| crystal | space group | method | result |
|---|---|---|---|
| VU2 | P6/mmm | r2SCAN meta-GGA | mass density 17.11 g/cm^3; cohesive energy of the solid 5.29 eV atom⁻¹; total DOS at the Fermi energy 1.102 per eV per atom |
| AlCoHgO4 | Imma | DFT (PBE) | mass density 7.51 g/cm^3; ΔE vs. competing phases 81 meV per atom; cohesive energy of the solid 4.46 eV atom⁻¹ |